Calculations on Na5AuAs2 in R-3m, #166 with hybrid DFT (HSE06) yield a mean electron effective mass of 0.52 m_e.

Calculations on GaSe2 in P1 (+2.4% uniaxial strain along [100], other dimensions held) with DFT-PBEsol yield a mean electron effective mass of 0.16 m_e.

Calculations on Bi2TeO6 in Aea2 (+1.5% biaxial strain in the (001) plane, other dimensions held) with DFT-PBEsol yield a mean electron effective mass of 0.46 m_e.

Calculations on Be3Zn4S5Se2 in R3m (+2.25% shear strain between [1-100] and [0001]) with DFT (r2SCAN) yield a mean electron effective mass of 0.27 m_e.

Calculations on Na2ScH5 in P4/mmm, #123 with N12 yield a mean electron effective mass of 0.98 m_e.

With DFT-PBEsol, we obtain for SnGeSTe in Pm, #6 (+3% axial strain in the [010] direction) a mean electron effective mass of 0.22 m_e.

With DFT (LDA), we obtain for SrPbSn2O6 in I-42m, #121 a mean electron effective mass of 0.42 m_e.

Calculations on coesite (SiO2) with mBJ yield a mean electron effective mass of 0.53 m_e. As measured, SiO2 (amorphous) has an electron mass of 0.5 m_e (film, tunnelling effective mass, thermally grown thin oxide, Fowler-Nordheim tunnelling).

Calculations on SrO6Br2 in C2/c, #15 with AM05 (remark: doubtful) yield a mean electron effective mass of 1.21 m_e.

With DFT-PBEsol, we obtain for Na2BeGeSb2 in P3m1, #156 a mean electron effective mass of 0.29 m_e.

Calculations on La6SiC2I6 in C2/m, #12 with TASK (remark: doubtful) yield a mean electron effective mass of 0.75 m_e.

With hybrid DFT (HSE06), we obtain for B2 MgO (at 12 gigapascals) a mean electron effective mass of 0.32 m_e.